DFT results

Crystal & Symmetry & System & Functional & Remark & Result \\
\hline
Sc$_{6}$B$_{2}$InSn & #225 & - & rSCAN & doubtful: it includes the strain energy of another functional's geometry & energy of mixing from Sc3BSn and Sc3BIn in the Pm-3m structure -7.099 meV/atom \\
Mg2Hg2SSe3 & P3m1 & - & r²SCAN & - & density 5.525 g/cm³; mean distance to the nearest neighbour 2.560 Å; lattice constant a 4.257 Å; lattice constant c 13.77 Å; mean distance from the Mg site to its 4 nearest neighbours 2.563 Å \\
In3GaSb4 & R3m & - & r²SCAN & - & formation energy -0.22 eV per atom \\
TiAu$_{5}$ & #65 & - & GGA-PBEsol & - & formation energy -0.19 eV per atom \\
Li2BeSiSe4 & I-4 & - & HSE & - & calculated smallest direct gap 3.574 eV \\
IrPtCu6 & P4/mmm & - & MS-B86bl & - & density of states within about 0.2 eV of the Fermi level 0.666 states/eV per atom \\
Sn3Si2Ge & Imm2 & -0.5% biaxial strain in the (001) plane & PBE0-1/3 & - & calculated band gap 1.84 eV \\
Pb5S2Se3 & R3m & - & DFT-LDA & - & hole mass (harmonic mean over directions) 0.542 m_e \\